First-principles data

crystal	space group	system	theory	remark	electron effective mass m* [m_e]
cubic perovskite AlBiO3	Pm-3m	at 5 GPa	r2SCAN	-	0.21
ordered Sn₀.₇₅Si₀.₂₅O₂	R3̄, #148	+1% uniaxial strain along [11-20]	mBJ	-	0.25
AlNbO4	P-4m2	-	LAK	doubtful	0.83
Sr₂ScTaO₆ (strontium scandium tantalum oxide)	P4/mmm, #123	-	LDA	doubtful	0.40